First-principles data

* Mg3HgO4 in Cmmm, holes: HSE06+SOC S (900 K, doping 1e+18 cm⁻³) 742 μV K⁻¹, S (900 K, doping 1e+19 cm⁻³) 544 μV K⁻¹, S (900 K, doping 1e+20 cm⁻³) 347 μV K⁻¹, S (900 K, doping 1e+21 cm⁻³) 166 μV K⁻¹
* cubic Co2ZnSe4 in No. 227, mobile holes (h⁺): r2SCAN+SOC (remark: The undoped crystal's own electrons and holes change the coefficient by 10 μV/K or more up to 10¹⁸ per cm³ at 300 K, up to 10²⁰ at 600 K and up to 10²⁰ at 900 K, and the second set's often at heavier doping and lower temperature too. Those values, of which some even have their sign reversed, hang on the gap, and on giving electrons and holes the same relaxation time. r2SCAN usually makes a gap too narrow. HSE06 gives these bands a gap of 0.91 eV) S (900 K, doping 1e+18 cm⁻³) -122 μV K⁻¹, S (900 K, doping 1e+19 cm⁻³) -99 μV K⁻¹, S (900 K, doping 1e+20 cm⁻³) 98 μV K⁻¹, S (900 K, doping 1e+21 cm⁻³) 141 μV K⁻¹
* La4Zr3O12 in P-1, holes: r2SCAN+SOC (remark: The holes are so heavy that they may hop rather than move in bands, which the calculation assumes) S (900 K, doping 1e+18 cm⁻³) 850 μV K⁻¹, S (900 K, doping 1e+19 cm⁻³) 651 μV K⁻¹, S (900 K, doping 1e+20 cm⁻³) 453 μV K⁻¹, S (900 K, doping 1e+21 cm⁻³) 255 μV K⁻¹
* Ca2P2Se6 in P21/c, electrons: r2SCAN+SOC S (900 K, doping 1e+18 cm⁻³) -751 μV K⁻¹, S (900 K, doping 1e+19 cm⁻³) -553 μV K⁻¹, S (900 K, doping 1e+20 cm⁻³) -355 μV K⁻¹, S (900 K, doping 1e+21 cm⁻³) -161 μV K⁻¹
* rhombohedral HoRbSe2 in No. 166, conduction electrons: HSE S (900 K, doping 1e+18 cm⁻³) -669 μV K⁻¹, S (900 K, doping 1e+19 cm⁻³) -471 μV K⁻¹, S (900 K, doping 1e+20 cm⁻³) -277 μV K⁻¹, S (900 K, doping 1e+21 cm⁻³) -111 μV K⁻¹
* orthorhombic IrSbSe in No. 29, conduction electrons: HSE06+SOC S (900 K, doping 1e+18 cm⁻³) -610 μV K⁻¹, S (900 K, doping 1e+19 cm⁻³) -414 μV K⁻¹, S (900 K, doping 1e+20 cm⁻³) -233 μV K⁻¹, S (900 K, doping 1e+21 cm⁻³) -128 μV K⁻¹
* hexagonal Sn3BaO4 in No. 190, mobile holes (h⁺): r2SCAN+SOC S (900 K, doping 1e+18 cm⁻³) 698 μV K⁻¹, S (900 K, doping 1e+19 cm⁻³) 500 μV K⁻¹, S (900 K, doping 1e+20 cm⁻³) 303 μV K⁻¹, S (900 K, doping 1e+21 cm⁻³) 120 μV K⁻¹
* Sr3Ga3Ge2SbO14 in P321, electrons: HSE06+SOC S (900 K, doping 1e+18 cm⁻³) -516 μV K⁻¹, S (900 K, doping 1e+19 cm⁻³) -320 μV K⁻¹, S (900 K, doping 1e+20 cm⁻³) -142 μV K⁻¹
* orthorhombic SnZrTe4 in No. 36, conduction electrons: r2SCAN+SOC (remark: The undoped crystal's own electrons and holes change the coefficient by 10 μV/K or more up to 10¹⁹ per cm³ at 600 K and up to 10²⁰ at 900 K, and the second set's often at heavier doping and lower temperature too. Those values, of which some even have their sign reversed, hang on the gap, and on giving electrons and holes the same relaxation time. r2SCAN usually makes a gap too narrow. HSE06 gives these bands a gap of 0.50 eV) S (900 K, doping 1e+18 cm⁻³) 15 μV K⁻¹, S (900 K, doping 1e+19 cm⁻³) -61 μV K⁻¹, S (900 K, doping 1e+20 cm⁻³) -231 μV K⁻¹, S (900 K, doping 1e+21 cm⁻³) -95 μV K⁻¹
* orthorhombic AuLaBaSe2S in No. 63, mobile holes (h⁺): r2SCAN+SOC S (900 K, doping 1e+18 cm⁻³) 680 μV K⁻¹, S (900 K, doping 1e+19 cm⁻³) 482 μV K⁻¹, S (900 K, doping 1e+20 cm⁻³) 295 μV K⁻¹, S (900 K, doping 1e+21 cm⁻³) 149 μV K⁻¹
* monoclinic VHfO4F in No. 12, conduction electrons: r2SCAN+SOC S (900 K, doping 1e+18 cm⁻³) -733 μV K⁻¹, S (900 K, doping 1e+19 cm⁻³) -535 μV K⁻¹, S (900 K, doping 1e+20 cm⁻³) -339 μV K⁻¹, S (900 K, doping 1e+21 cm⁻³) -160 μV K⁻¹
* Na3SmBr6 in R-3, electrons: r2SCAN+SOC (remark: The electrons are so heavy that they may hop rather than move in bands, which the calculation assumes) S (900 K, doping 1e+18 cm⁻³) -808 μV K⁻¹, S (900 K, doping 1e+19 cm⁻³) -609 μV K⁻¹, S (900 K, doping 1e+20 cm⁻³) -411 μV K⁻¹, S (900 K, doping 1e+21 cm⁻³) -209 μV K⁻¹